Formula	Case	Functional	Remark	Result
β-gallia	tin-oxygen pair (Sn_{Ga}–O_{i})	r2SCAN	Sn_Ga–O_i(+1) is lower with its parts further apart	Eb for Sn_{Ga}^• + O_{i}^× ⇌ (Sn_{Ga}-O_{i})^• (positive means attraction) -0.06 eV
diamond (carbon)	germanium-germanium pair (Ge_{C}–Ge_{C})	r2SCAN	-	Eb for Ge_{C}^× + Ge_{C}^× ⇌ (Ge_{C}-Ge_{C})^× (positive means attraction) -2.74 eV